Simulation summary

| compound | system | functional | remark | binding energy offset of the zirconium 3d5/2 photoemission peak from the substrate's own peak [eV] | Zr 3d5/2 initial-state shift vs. the substrate line [eV] | screening component of the substrate-referenced zirconium 3d5/2 binding-energy shift [eV] |
|---|---|---|---|---|---|---|
| bare monoclinic ZrO2(-111) | surface Zr atom (bonded to 6 O and 2 H, and to B of the adsorbate; 1.3 Å below the adsorbate-free surface's top heavy atom) beside reacted B2H6 (rearranged), coverage 0.75 per nm² | r2SCAN ΔSCF on r2SCAN+rVV10 geometries | its lab check passed, but had no case like this; other products may be lower; less sure for a transition metal in a compound | 0.07 | 0.05 | 0.02 |